{"formula": "amorphous SiO2 with a surface OH density of 4.1 nm⁻²", "case": "band of the Si-O stretch of OH bonded to Si (the higher in wavenumber of 2 such; one mode per cell) at the reacting site before the step O-H* + O-HfI3* → (O)2HfI2* + HI (earlier: HfI4 binds at O-H and loses I as HI), cell area 1.5 nm²", "xc": "DFT-PBEsol", "remark": "one small patch, and a learned potential made the glass", "mean length of the stretching bonds [Å]": 1.599}
{"formula": "reaction Ni(cyclo[C(CHCH3)CHCHCHCH])(EtCp)* → Ni(EtCp)* + cyclo[C(CHCH3)CHCHCHCH]* on Ni(111)", "xc": "harmonic transition-state theory on r2SCAN+rVV10//rev-vdW-DF2", "remark": "the same calculation in rev-vdW-DF2 missed its lab check on barriers; its magnetic state may differ from rev-vdW-DF2's; an adsorbate's ring lies on the surface, and has nearly left its metal", "log10 of the forward rate constant in s⁻¹ (200 °C)": 7.8, "log10 of the forward rate constant in s⁻¹ (300 °C)": 8.8, "log10 of the forward rate constant in s⁻¹ (400 °C)": 9.5}
{"formula": "H/Si(110) at a coverage of one H on every top-layer Si atom", "case": "etch step (*Si)(*SiH)Si(OH)2 + H2O(g) + NH3(g) → (*Si)Si(OH)3 + *SiH2 + NH3(g) (H2O breaking the Si-Si chain bond, with NH3 as the proton's relay; once the site has reacted with 1 H2O), 1.25 nm² surface cell", "xc": "rev-vdW-DF2//r2SCAN+rVV10", "remark": "not checked against measurements", "co-adsorption energy of both molecules before reaction (negative if bound) [eV]": -0.97}
{"formula": "homogeneous gas reaction in which Nb(CH3)2F3 and Al(CH3)3 swap ligands to yield Nb(CH3)3F2 and Al(CH3)2F", "xc": "ωB97X-D3(BJ)", "reaction entropy at 298 K and 1 bar [J/(mol K)]": 8.2, "zero-point contribution to the reaction enthalpy [kJ/mol]": -0.7}
{"formula": "amorphous oxide with a metal composition of In:Ga:Zn = 1:1:2", "case": "Zn atom (bonded to 4 O; 2.71 Å from the defect) at interstitial H (charge -1; as a hydroxyl; nearest metals Zn at 2.4 Å, Zn at 2.5 Å, Zn at 2.6 Å, Zn at 2.7 Å and In at 2.8 Å)", "xc": "DFT-r2SCAN", "remark": "not checked against measurements; a learned potential made the glass; it may ionize in a larger cell; metals trap two of the electrons, and in HSE06 such forms are almost never as stable as charge +1; without the cell's charged background, about 0.2 eV higher per unit of positive charge; with the core hole its sign may differ", "initial-state Zn 1s binding-energy shift (relative to its element's mean in the defect-free film) [eV]": 0.10, "initial-state Zn 1s binding-energy shift (relative to the same atom without the defect) [eV]": 0.01}
{"formula": "amorphous Ga-Zn oxide (Ga:Zn = 1:5)", "case": "O atom (bonded to 4 Zn; 3.12 Å from the defect) at an O vacancy holding one H (charge +1; as H on metal; the missing O was bonded to 5 Zn; nearest metals Zn at 1.9 Å, Zn at 2.3 Å, Zn at 2.3 Å, Zn at 2.4 Å and Zn at 2.7 Å)", "xc": "LAK on r2SCAN geometries", "remark": "such values missed their lab check; a learned potential made the glass", "quadrupole coupling C_Q of ¹⁷O [MHz]": 2.95}
{"formula": "ZnTe (F-43m) with 6.25% of the Te atoms replaced by Sb (1.1×10²¹ cm⁻³)", "case": "without spin-orbit coupling, r2SCAN+rVV10 cell size and shape kept as before doping, periodically spaced neutral dopants", "xc": "DFT-r2SCAN", "remark": "not checked against measurements", "shift of the valence band edge on doping (aligned at the host's cores) [eV]": 0.237, "spectral weight kept by the valence band edge [%]": 87, "share of the valence band edge on Sb [%]": 15, "shift of the conduction band edge on doping (aligned at the host's cores) [eV]": 0.125, "spectral weight kept by the conduction band edge [%]": 98, "share of the conduction band edge on Sb [%]": 2.7}
{"formula": "layered hexagonal AlN alloyed with Ca and Sn (25% and 25% of the cation sublattice, respectively), flat layers imposed", "case": "cell and ions relaxed to zero stress, single Al24Ca12Sn12N48 SQS cell", "xc": "DFT-r2SCAN", "remark": "not checked against measurements", "lattice constant a [Å]": 3.572, "lattice constant c [Å]": 4.538}